First-principles data

According to HSE06 hybrid DFT, InAlO3 [P63/mmc] has a calculated VBM–CBM gap of 4.02 eV.